Within HSE06 hybrid DFT, a silicon vacancy close to the Si(001)/Si4O5N2 interface (site bonded to 2 O + 2 Si, 0.6 Å into Si from interface 2) (remark: one site in one model; a nearby site is lower; a lower state of another sort isn't counted; the defect moves or rebonds away from this site; includes a wider rearrangement of the stack; its rebonding leaves an atom further out short of a bond; this method missed its lab check) is found to have a defect level (0/-2) above E_V of silicon of 1.05 eV, a thermodynamic transition level (0/-2), energy below the conduction band minimum of Si of 0.08 eV, an E_t − E_v (0/-2), a-Si4O5N2 of 3.26 eV and a conduction band minimum of amorphous Si4O5N2 minus the (0/-2) charge transition level of 2.74 eV.
Within HISS, an N vacancy with added H and F near the interface of Si3N4 on Si(001) (Si side of interface 1, d = 0.1 Å) (remark: one site in one model; one charge is only metastable; the same calculation in HSE06 missed its lab check) is found to have a defect level (0/-1) above E_V of silicon of 1.65 eV.
Within TASK, a Si dangling bond (Si_3≡Si•) with added S near the HfO2/Si(001) interface (depth 0.6 Å in the Si, upper (001) face against HfO2, interface 1) (remark: one site in one model; one charge is only metastable; a lower structure may be missing; the passivant also bonds to other atoms; the defect moves or rebonds away from this site; a nearby site is lower; a lower state of another sort isn't counted; includes a wider rearrangement of the stack; the same calculation in HSE06 missed its lab check) is found to have a defect level (+1/0) above E_V of silicon of -0.57 eV.
interstitial H near the interface of HfO2/SiO2 on Si(001) (model 2) (0.6 Å into the Si from interface 4, the lower (001) face of Si against SiO2, bonded to 1 O at charge +1, bonded to 1 Hf + 1 Si at charge -1) was studied in HISS (remark: one site in one model; a metastable level in HSE06; its depth differs with its charge; the same calculation in HSE06 missed its lab check), where its defect level (0/-1) above E_V of silicon equals 0.40 eV.
Within HSE06 hybrid DFT, a normal Si-Si bond with added nitrogen near the Si(001)/SiO2 interface in model 3 (Si side of interface 1, d = 1.6 Å) (remark: one site in one model; the defect moves or rebonds away from this site; its rebonding leaves an atom further out short of a bond; this method missed its lab check) is found to have a defect level (+1/-1) above E_V of silicon of 1.00 eV.
Within HSE06 hybrid DFT, N_Si near the Si2N2O/Si(001) interface (Si side of interface 1, d = 3.9 Å) (remark: one site in one model; one charge is only metastable; this method missed its lab check) is found to have a defect level (+1/0) above E_V of silicon of -0.32 eV.
a silicon vacancy close to the Si(001)/Al2O3 interface (0.2 Å into the Si from interface 1, the upper (001) face of Si against Al2O3, at a site bonded to 2 O + 2 Si) was studied in TASK (remark: one site in one model; one charge is only metastable; includes a wider rearrangement of the stack; its rebonding leaves an atom further out short of a bond; not converged with the cell's size; the same calculation in HSE06 missed its lab check), where its defect level (0/-1) above E_V of silicon equals 1.77 eV.
interstitial oxygen near the interfaces of a Hf0.5Zr0.5O2/SiO2 bilayer dielectric on Si(001) (1.9 Å into the amorphous Hf0.5Zr0.5O2 from interface 3, the second interface of SiO2 with Hf0.5Zr0.5O2, bonded to 1 Hf + 1 O + 1 Zr at charge 0, bonded to 1 Hf + 1 Zr at charge -2) was studied in HSE06 hybrid DFT (remark: one site in one model; one charge is only metastable; includes a wider rearrangement of the stack; the defect moves or rebonds away from this site; not converged with the cell's size; its depth differs with its charge; this method missed its lab check), where its defect level (0/-2) above E_V of silicon equals -1.62 eV, its thermodynamic transition level (0/-2), energy below the conduction band minimum of Si equals 2.75 eV, its E_t − E_v (0/-2), a-Hf0.5Zr0.5O2 equals 1.64 eV, its conduction band minimum of amorphous Hf0.5Zr0.5O2 minus the (0/-2) charge transition level equals 3.67 eV, its E_t − E_v (0/-2), a-SiO2 equals 2.24 eV and its conduction band minimum of amorphous SiO2 minus the (0/-2) charge transition level equals 5.23 eV.